Computed values

## tetragonal TiCuGe [I4/mmm], (001) face, 13.0 Å film
HSE12 results
work function: 3.52 eV

## Sn2InPdBa, (100) film, about 10 Å thick (on the ordered crystal's own axes)
DFT-HSE06 results
work function: 3.61 eV

## tetragonal InPtMg2Sr [I4mm], (100) face, 13.1 Å film
DFT (LDA) results
work function: 2.91 eV

## monoclinic LaCa5N4 [C2/m], (100) face, 15.2 Å film
DFT-HSE06 results
work function: 3.09 eV